DFT results

Crystal  System  Theory  Formation energy [eV per atom]
V2Se3S  sheet  GGA-PBE  -0.74